First-principles data

Q: What does r2SCAN meta-GGA give for Al1 As1 Be1 Te1 (space group R3m, No. 160)?
A: The density is 4.33 g/cm³, the energy above competing phases is 18 meV/atom and the cohesive energy is 3.66 eV/atom.

Q: What does r2SCAN+rVV10 give for Cd4 Mn5 Te9 (space group I4̄m2, No. 119)?
A: The density is 5.32 g/cm³ and the cohesive energy is 3.04 eV/atom.